DFT results

Calculations on an O atom (bonded to 3 Ga at 1.84 to 1.95 Å) in amorphous gallium zinc oxide with an atomic Ga:Zn ratio of 2:1 (defect-free, quenched sample 1) with HSE06 on r²SCAN geometries (remark: such values missed their lab check; a learned potential made the glass) yield a ¹⁷O quadrupolar coupling constant C_Q of 5.08 MHz.

Calculations on a Ge-for-Si substitution (Ge_Si) in beta-N4Si3 (charge -1, spin 1/2, about Cs symmetry, nucleus: Si with 4 N at 1.70 to 1.75 Å, 3.15 Å from the atom with the most spin) with DFT-HSE06 (remark: this charge is never the stable one; the isotropic part lacks core polarization) yield a ²⁹Si HFC Axx (principal value of smallest magnitude) of -19.5 MHz, a ²⁹Si hyperfine parameter A2 (principal values ordered by magnitude) of -19.6 MHz and a largest-magnitude principal component of A(²⁹Si) of -22.9 MHz.

With harmonic transition-state theory on RPBE//rev-vdW-DF2, we obtain for the transfer of one C atom from CCHCHC* to the Si/Ti-terminated C54-TiSi2(131) surface (axes a < b < c) to give CHCHC* and C* (remark: the saddle has no imaginary mode on a rigid slab; the barrier may be too low, as DFT didn't follow the whole path) a log10 kf(200 °C) in s⁻¹ of -4.5, a log10 kf(300 °C) in s⁻¹ of -1.4 and a log10 kf(400 °C) in s⁻¹ of 0.8.

With rev-vdW-DF2//r²SCAN+rVV10, we obtain for the reaction SiH3CH3(g) → SiH2CH3* + H* (dissociative adsorption) at the two atoms of one dimer (bare Ge and bare Ge) on otherwise H-covered Si(001)-2×1 (2.36 nm² cell) (remark: r2SCAN+rVV10 missed its lab check on barriers) a forward reaction barrier from the adsorbed state of 0.63 eV, a transition-state energy relative to the separated reactants of 0.21 eV, a reverse barrier height Eb,rev of 1.78 eV and an overall energy barrier (largest rise from any state to a later one) of 0.63 eV.

Calculations on the reaction O-H* + ZrCp(NMe2)3 → O-Zr(C5H5)(NMe2)2* + HNMe2 (first ligand exchange) on monoclinic HfO2(001) ALD starting surface with 7.6 bridging hydroxyls (OH) per nm² (1.06 nm² cell) with r²SCAN+rVV10 (remark: crowded by its periodic images) yield a R(H-N) in the transition-state geometry, new bond of 1.50 angstrom, a R(Zr-O) in the transition-state geometry, new bond of 2.45 angstrom, a transition-state interatomic distance of the O–H bond broken in the reaction of 1.10 angstrom, a transition-state interatomic distance of the Zr–N bond broken in the reaction of 2.21 angstrom and a lower bound on ν‡ (imaginary mode, absolute value) of 129 1/cm.

Calculations on water attack on the SiN_x model cluster Si(NHSiH3)(NH2)2-NH2 in the aqueous phase with rupture of the Si–N bond (3 further explicit waters, in pure water, associative path) with ωB97M-V/SMD//B3LYP-D4 (remark: this method missed its lab check; in ωB97M-V/SMD it lies below a neighboring minimum, so is no barrier from that side) yield a TS3 free energy referenced to the free reactants (H transfer, 25 °C) of 1.5 kJ mol⁻¹.

With DFT-r2SCAN, we obtain for an O atom (bonded to 2 In and 2 Zn; 2.77 Å from the defect) at an O vacancy (charge 0; the missing O was bonded to 2 In and 1 Zn; nearest metals Zn at 1.7 Å, In at 1.9 Å, In at 2.1 Å, In at 3.3 Å and Zn at 3.5 Å) in amorphous indium gallium zinc oxide with an atomic ratio of In:Ga:Zn = 2:1:3 (remark: not checked against measurements; a learned potential made the glass; it may ionize in a larger cell; with the core hole its sign may differ) an O 1s XPS binding energy shift (initial-state approximation) referenced to the mean of all O sites in the defect-free film of 0.03 eV and an O 1s BE shift (initial state only, same atom, defective minus pristine) of 0.19 eV.

With r²SCAN-D4//ωB97X-D3(BJ), we obtain for the gas-phase dissociation AlH2(NEt2) → AlH(NEt2) + H (remark: not checked against measurements) a 0 K bond dissociation energy of 3.44 eV.

With r²SCAN on r²SCAN+rVV10 geometries, we obtain for the reaction Si-CH3 + H2O → Si-OH + CH4 of one molecule with one Si-CH3 bond in amorphous hydrogenated silicon carbonitride (a-SiCN:H) containing 39 at.% hydrogen (Si36N22C28H54 model) (at the bond with the lowest transition state found) (remark: barely checked against measurements; the glass is a bond-switching model; probably about 0.2 eV too low, to judge by coupled cluster on molecules) an energy barrier relative to the most stable pre-reaction complex at the bond of 1.93 eV.

With RPBE//rev-vdW-DF2, we obtain for CH2CH(ads) on CH-precovered Ir(111) with a CH areal density of 7.8 × 10^14 cm⁻² (1.03 nm² cell) (remark: the same calculation in rev-vdW-DF2 missed its lab check on clean surfaces; an adsorbed state may be short-lived) a change in adsorption energy relative to the clean surface (positive = weaker binding) of 0.57 eV.

Calculations on a Ta-for-Ga substitution (Ta_Ga) in GaN (in its lowest form at each charge) with HSEsol (remark: not checked against measurements) yield a relaxation volume at charge +2, Fermi level at the top of the valence band of 6.5 Å³, a relaxation volume for q = +2, EF at the CBM of 18.3 Å³, a dE_f/dε_∥ ((001) biaxial strain, tension positive, charge state +2, EF = E_VBM) of -220 meV/% and a dE_f/dε (uniaxial stress ∥ [100], tensile ε > 0, q = +2, EF = E_VBM) of -74 meV/%.

With r²SCAN+rVV10, we obtain for the removal of one surface atom as GaBr3(g) on OH-terminated a-InGaZnO4 (rearranged) after substitution of Br for 5.2 OH per nm² (1.16 nm² cell) (remark: not checked against measurements; a rebuilt layer, which a real surface needn't reach; an upper bound; one patch of a glass that a learned potential made) an E_rem, lowest value among the sites found, any ligands sourced from the surface of 4.87 eV.

Calculations on the band of the O-H stretch of OH bonded to two In (one mode per cell) at the reacting site before the step O-H* + HfCl4 → O-HfCl3* + HCl on hydroxylated bixbyite In2O3(111), with 3.4 bridging OH per nm² (1.8 nm² cell) with rev-vdW-DF2 (remark: such values missed their lab check in r2SCAN+rVV10) yield an ω_harm of 3669 1/cm.

With RPBE ΔSCF on r²SCAN+rVV10 geometries, we obtain for an N atom (in C8H25MoN4; bonded to H, 2 C and Mo) of reacted Mo(NMe2)4 (turned into C8H25MoN4 (with H from the slab, on Ru)) on Ru(0001), with a full layer of H in fcc hollows (coverage 0.99 per nm²) (remark: not checked against measurements; other products may be lower) a core-level N 1s binding-energy shift (relative to N bonded to 2 C and Mo in gaseous Mo(NMe2)4, after adding the adsorbate-free surface's work function) of 1.40 eV.

Calculations on the reaction O-H* + Hf(MeCp)2Me(OMe) → O-Hf(MeCp)2(OMe)* + CH4 (first ligand exchange) on α-cristobalite SiO2(101) with 4.9 single silanols per nm² (1.63 nm² cell) with transition-state theory on ωB97M-V//r²SCAN+rVV10 (remark: r2SCAN+rVV10 missed its lab check on barriers; a higher saddle may lie on the way) yield a log10[k(100 °C)/s⁻¹], starting from the adsorbed state of -1.3, a log10[k(200 °C)/s⁻¹], starting from the adsorbed state of 1.6, a log10[k(300 °C)/s⁻¹], starting from the adsorbed state of 3.6 and a log10[k(400 °C)/s⁻¹], starting from the adsorbed state of 4.9.

Calculations on *CH3CH2CH2 → *CH3CHCH2 + *H on t-MoSi2(112) (tetragonal phase, Si-terminated) with harmonic transition-state theory on r²SCAN+rVV10//rev-vdW-DF2 (remark: the same calculation in rev-vdW-DF2 missed its lab check on barriers; the barrier may be too low, as DFT didn't follow the whole path) yield a log10 kf(200 °C) in s⁻¹ of -4.7, a log10 kf(300 °C) in s⁻¹ of -1.5, a log10 kf(400 °C) in s⁻¹ of 0.7 and a common logarithm of the rate constant of the back reaction in s⁻¹ per site, at 300 °C and unit coverages of -0.1.

Calculations on a N substitutional (N_Ge) in Ge (at the measured lattice, charge 0, spin 1/2, about C3v symmetry, nucleus: Ge with 4 Ge at 2.45 to 2.48 Å, 4.21 Å from the atom with the most spin, mean of 6 alike) with DD-PBE0 on HSE06 geometries (remark: probably depends on the cell's size; sensitive to the k-mesh) yield an atomic spin population (Voronoi partitioning) of 0.014 electrons.

With DFT-PBEsol, we obtain for Ca3Zr2O7 (Ruddlesden-Popper) ((001) film at 0% biaxial strain, space group Cmc21, the ideal Ruddlesden-Popper cell's axes a ≤ b) (remark: not checked against measurements) a polar displacement parallel to a averaged over zirconium sites of 0.043 angstrom, a mean Zr polar displacement along the b axis of 0.043 angstrom, an average c-axis polar displacement of zirconium atoms of 0.000 angstrom and an ionic contribution to the polarization based on formal charges of 14.4 μC/cm².

With optB88-vdW//PBE0-D3(BJ), we obtain for the gas-phase reaction Ta((CH3)3CN)(N(CH3)2)3 → Ta((CH3)3CN)(N(CH3)2)2 + N(CH3)2 (remark: not checked against measurements) a reaction enthalpy at 298 K of 372.2 kJ mol⁻¹.

With PBEsol + Boltzmann transport with a constant mean free path, we obtain for β-Ni3Sb (r2SCAN structure) (remark: the same calculation in r2SCAN missed its lab check; the lattice has imaginary phonons at 295 K in one or more functionals) a Hall carrier density at 295 K from the absolute value of the average Hall coefficient of 52.3 ×10²² cm⁻³ and a Hall mobility at 295 K normalized to a 1 nm mean free path of 0.176 cm²/(V s).

With r²SCAN+rVV10, we obtain for a 4-atom Ru cluster on the bare AlN(10-10) surface (lowest flat-lying form) a min. d(Ru–Ru), intracluster of 2.26 angstrom, a closest contact with a surface N atom of 1.99 angstrom, a total Bader charge of the cluster of -0.38 e, a total Hirshfeld spin moment of the cluster of 0.1 μB and a cluster–support adhesion energy, E_adh (gas-phase cluster fixed in the adsorbed geometry as reference, positive for binding) of 7.17 eV.

Calculations on the gas-phase reaction Ru(dmpd)2 → Ru(CH3C(CH2)CHC(CH2)CH2)(dmpd) + H (dmpd: 2,4-dimethylpentadienyl) with r²SCAN+rVV10//PBE0-D3(BJ) (remark: not checked against measurements) yield a reaction enthalpy at 298 K of 364.8 kJ mol⁻¹.

Calculations on a Ga atom (in CH3Ga; bonded to C, and to 3 Co of the surface) of reacted GaMe3 (split into CH3Ga (on Co) and 2 × CH3 (on Co)) on pristine cobalt (0001) substrate (coverage 1.19 per nm²) with r²SCAN+rVV10 (remark: other products may be lower) yield a Ga–C bond length of 1.95 angstrom, a bond length between adsorbate Ga and surface Co of 2.41 angstrom and a height above the topmost non-hydrogen atom of the adsorbate-free surface of 1.9 angstrom.

Calculations on MoO2F2 adsorbed on the Mo(110) surface precovered with 23.2 × 10^14 B atoms/cm² (1.12 nm² cell) with optB88-vdW//rev-vdW-DF2 (remark: the same calculation in rev-vdW-DF2 missed its lab check on clean surfaces; it may split as it lands; it binds differently on the clean surface) yield a change in adsorption energy relative to the clean surface (positive = weaker binding) of 3.60 eV.